Computed values

[PBEsol ΔSCF on r2SCAN+rVV10 geometries] bare (111) surface of cubic bixbyite Y2O3, C atom (in C2H3O2; bonded to 2 O and C) of reacted acetic acid (split into C2H3O2 (on Y) and H (on O)), adsorbed at a surface density of 0.52 × 10¹⁴ per cm² (remark: not checked against measurements; other products may be lower; less sure, as electrons probably drifted into a level that the hole pulls down): core-level C 1s binding-energy shift (relative to C bonded to 2 O and C in gaseous AcOH) = -1.79 eV
[rev-vdW-DF2 + harmonic transition-state theory] inward diffusion of H at the Al-terminated γ-TiAl(110) surface, indices of the four-atom cell, 1.5 H atoms/nm², from its most stable site up to 2.15 Å deep to that 2.15 to 4.3 Å deep, no tunneling (remark: not checked against measurements): log10 of the rate constant in s⁻¹ (200 °C) = 7.3, log10 of the rate constant in s⁻¹ (300 °C) = 8.2, log10 of the rate constant in s⁻¹ (400 °C) = 8.9
[rev-vdW-DF2] SiHCl2 adsorbate on a Si/Ti-terminated (131) slab of C54-type TiSi2 (bulk axes a < b < c) (remark: some starts fell apart, so it may be short-lived): shortest bond from adsorbate Cl to surface Ti = 2.39 Å, shortest bond from adsorbate Si to surface Ti = 2.55 Å, shortest bond from adsorbate Si to surface Si = 2.83 Å, longest Cl-Si bond length within the adsorbate = 2.38 Å, Si-H bond length within the adsorbate = 1.50 Å
[r2SCAN-D4//ωB97X-D3(BJ)] gas-phase dissociation SeMe(CF3) → Se(CF3) + CH3 (remark: not checked against measurements): bond dissociation energy at 0 K = 2.64 eV
[DD-RSH-CAM] SeZn, silicon at an interstitial site (remark: a lower state may be missing; the guest may have taken a host atom's site; this method missed its lab check): highest stable charge = 4 e
[LAK on r2SCAN geometries] amorphous In-Ga-Zn oxide (In:Ga:Zn = 1:3:2), H atom (neighbours Zn at 1.94 Å (which has 4 O), In at 2.17 Å (5 O); nearest O at 2.21 and 2.25 Å) with the most spin in its sphere at interstitial H (charge 0; as H on metal; nearest metals Zn at 1.9 Å, In at 2.2 Å, Ga at 2.2 Å, Ga at 3.1 Å and Ga at 3.3 Å) (remark: a learned potential made the glass; the structure isn't a minimum in HSE06; this form is never the stable one in HSE06): net s spin on the atom (in its PAW sphere) = 0.265 electrons
[PBE0-D3(BJ)//ωB97X-D3(BJ)] gaseous MoCpMe⁺, quartet, cation of: (cyclopentadienyl)(methyl)molybdenum: electronic energy of the doublet relative to the quartet = 0.40 eV
[rev-vdW-DF2] the reaction Ru(CH3)Cp(CO)2* → RuCp(CO)2* + CH3* on Ru(0001) (remark: this method missed its lab check; it probably has a faster way to split): activation barrier from the adsorbed reactant = 0.43 eV, energy of the transition state relative to the gas-phase reactant = -2.40 eV
[a collision-limit estimate on CCSD(T)//PBE0-D3(BJ)] gas-phase reaction AgCl(N2) → AgCl + N2 (remark: not checked against measurements): log10 of an upper bound on the high-pressure rate constant in s⁻¹ (200 °C) = 10.9, log10 of an upper bound on the high-pressure rate constant in s⁻¹ (300 °C) = 11.9, log10 of an upper bound on the high-pressure rate constant in s⁻¹ (400 °C) = 12.6
[HSE06 hybrid DFT] HfO2 on the In-terminated InP(001) surface, In atom (bonded to 4 P at 2.54 to 2.55 Å; 6.5 Å into the InP from the interface) in a stack (remark: one small model of the interface): intrinsic-atomic-orbital (IAO) charge of In (ground state) = 0.32 e
[r2SCAN+rVV10//rev-vdW-DF2] breakdown of Si(CH3)2 already adsorbed on copper (111) into SiCH3* and CH3* (remark: not checked against measurements): reaction energy (each species adsorbed separately) = 0.50 eV
[r2SCAN meta-GGA] amorphous oxide with a metal composition of In:Ga:Zn = 2:1:2, O atom (bonded to 2 In and 2 Zn; 2.86 Å from the defect) at interstitial H (charge +1; as a hydroxyl; nearest metals In at 2.5 Å, Ga at 2.7 Å, In at 2.7 Å, In at 2.9 Å and Ga at 2.9 Å) (remark: such values missed their lab check; a learned potential made the glass): quadrupole coupling C_Q of ¹⁷O = -2.72 MHz, field-gradient asymmetry η = 0.84